HISS run on SrCo2Ga2 (space group I4/mmm), (100) surface, 6.2 Å film finished: density of states N(E) averaged over approximately E_F ± 0.2 eV = 0.274 states/eV per atom, maximum spin magnetic moment on a single atom = 1.902 Bohr magnetons
PBEsol run on MoCoNi2, film, in (001) orientation,, ~8 Å thick ({0001} of the parent hexagonal lattice) finished: density of states N(E) averaged over approximately E_F ± 0.2 eV = 0.856 states/eV per atom